orthorhombic Fe2GaO4 (Imma, No. 74) | DFT (PBE) | longest O bond length in the first coordination shell 2.070 Å
monoclinic TaNbO5 (P21/m, No. 11), -1.5% biaxial strain in the (001) plane | DFT (PBEsol) | longest O bond length in the first coordination shell 2.223 Å | εzz (z normal to the (001) plane) 1.247 %
orthorhombic Nb3MoO8 (C222, No. 21), -0.75% uniaxial strain along [001] | DFT (PBEsol) | longest O bond length in the first coordination shell 2.171 Å | mean transverse strain ε_trans 0.265 %
monoclinic GeSi3O8 (C2/m, No. 12), +1% biaxial strain in the (100) plane | DFT (PBE) | longest O bond length in the first coordination shell 1.930 Å | εzz (z normal to the (100) plane) -0.907 %
monoclinic Na6BiSbO8 (P2, No. 3), -1.5% biaxial strain in the (100) plane | DFT (PBEsol) | longest O bond length in the first coordination shell 2.483 Å | εzz (z normal to the (100) plane) 0.767 %
Hg2OI (C2/c), +0.8% uniaxial strain along [100] | PBE+D3(BJ) | longest O bond length in the first coordination shell 2.178 Å | mean transverse strain ε_trans -0.465 %
Si2N2O (Cmc21), +2% uniaxial strain along [100] | DFT (PBE) | longest O bond length in the first coordination shell 1.650 Å | mean transverse strain ε_trans -0.471 %
LiGeNbO5 (Pnma), -1.5% uniaxial strain along [100] | DFT (PBE) | longest O bond length in the first coordination shell 1.903 Å | mean transverse strain ε_trans 0.395 %
NiWO4 (P2/c), +3% uniaxial strain along [100] | r2SCAN meta-GGA (remark: not the ground state) | longest O bond length in the first coordination shell 2.121 Å | mean transverse strain ε_trans -0.880 %
baddeleyite (ZrO2), -0.5% biaxial strain in the (010) plane | DFT (PBE) | longest O bond length in the first coordination shell 2.289 Å | εzz (z normal to the (010) plane) 0.421 %
orthorhombic Hf3ZrO8 (Pmm2, No. 25), -0.8% biaxial strain in the (100) plane | DFT (PBEsol) | longest O bond length in the first coordination shell 2.081 Å | εzz (z normal to the (100) plane) 0.640 %
orthorhombic Ta2O5 (Pmmn, No. 59), +1% biaxial strain in the (100) plane | DFT (PBEsol) | longest O bond length in the first coordination shell 2.216 Å | εzz (z normal to the (100) plane) -0.729 %
monoclinic WMoO6 (P21, No. 4), +1.6% biaxial strain in the (001) plane | DFT (PBEsol) | longest O bond length in the first coordination shell 2.043 Å | εzz (z normal to the (001) plane) -3.275 %
HfZrO4 (Pc), -1.6% uniaxial strain along [001] | DFT (PBEsol) | longest O bond length in the first coordination shell 2.242 Å | mean transverse strain ε_trans 0.435 %
InGaO3 (Cm), -1% uniaxial strain along [010] | DFT (PBE) | longest O bond length in the first coordination shell 2.215 Å | mean transverse strain ε_trans 0.275 %
MgCd2Zn3O6 (Cm), at 5 GPa | r2SCAN meta-GGA | longest O bond length in the first coordination shell 2.190 Å | volumetric strain -3.524 %
orthorhombic HfZrTi2O8 (C222, No. 21), -1% uniaxial strain along [010] | DFT (PBEsol) | longest O bond length in the first coordination shell 2.151 Å | mean transverse strain ε_trans 0.309 %
monoclinic HfO2 (P21/c), +1% uniaxial strain along [010] | DFT (PBE) (remark: doubtful) | longest O bond length in the first coordination shell 2.269 Å
monoclinic Ge3SiO8 (C2, No. 5), +1% uniaxial strain along [100] | DFT (PBE) | longest O bond length in the first coordination shell 1.769 Å | mean transverse strain ε_trans -0.197 %
orthorhombic Ca2V2O5 (Pbam, No. 55), -2.4% uniaxial strain along [100] | DFT (PBE) (remark: not the ground state) | longest O bond length in the first coordination shell 1.961 Å | mean transverse strain ε_trans 0.816 %
YBa2Cu3O7 (Pmmm), -0.5% biaxial strain in the (001) plane | r2SCAN meta-GGA | longest O bond length in the first coordination shell 1.946 Å | εzz (z normal to the (001) plane) 0.465 %
ZrTi3O8 (C222) | DFT (PBE) | longest O bond length in the first coordination shell 2.128 Å
monoclinic I2O5 (P21/c, No. 14), +1.5% biaxial strain in the (010) plane | r2SCAN meta-GGA | longest O bond length in the first coordination shell 1.971 Å | εzz (z normal to the (010) plane) -0.999 %
orthorhombic BaMgTe2O7 (Ama2, No. 40), -1.5% uniaxial strain along [100] | r2SCAN meta-GGA | longest O bond length in the first coordination shell 2.036 Å | mean transverse strain ε_trans 0.507 %